Computed values

| formula | symmetry | system | theory | result |
|---|---|---|---|---|
| (11-20)-oriented Ca1 Mg1 S2 surface | R-3m, #166 | 3.8 Å thick film | DFT (PBEsol) | theoretical VBM–CBM gap 2.64 eV |
| (010)-oriented Al4 As1 Sb3 surface | Cm, #8 | 4.3 Å thick film | DFT (PBEsol) | electron affinity χ 3.81 eV |